Crystal, Symmetry, Case, Method, Remark, Ideal strength in tension (first peak of the true stress vs. strain curve) [GPa], Critical engineering strain εc at peak tensile stress [%], Δσ_ideal/σ_ideal(pure host) [%]
molybdenum (Mo), Im-3m, "ordered alloy formed by replacing 1 out of every 16 Mo atoms with Be, neutral Mo15Be supercell, space group Pm-3m, uniaxial tension along [100], transverse stresses relaxed", PBEsol, not checked against measurements; earlier instabilities weren't tested, 25.4, 12.5, -15.5